An O atom (bonded to 1 In, 1 Ga and 2 Zn; 2.56 Å from the defect) at an O vacancy (charge +2; the missing O was bonded to 1 In and 2 Zn; nearest metals Zn at 1.9 Å, Zn at 2.3 Å, In at 2.4 Å, Zn at 3.3 Å and In at 3.3 Å) in InGaZnO$_{4}$ quenched into the amorphous state at 270 K ps⁻¹ was studied in LAK on r²SCAN geometries (remark: such values missed their lab check; a learned potential made the glass), where its quadrupole coupling C_Q of ¹⁷O equals 3.23 MHz.
An O atom (bonded to 3 Ga; 2.72 Å from the defect) at an O vacancy (charge 0; the missing O was bonded to 3 Ga; nearest metals Ga at 1.1 Å, Ga at 1.7 Å, Ga at 2.6 Å, Ga at 3.1 Å and Ga at 3.5 Å) in Ga$_{2}$O$_{3}$ in the amorphous phase was studied in LAK on r²SCAN geometries (remark: such values missed their lab check; a learned potential made the glass), where its quadrupole coupling C_Q of ¹⁷O equals 6.20 MHz.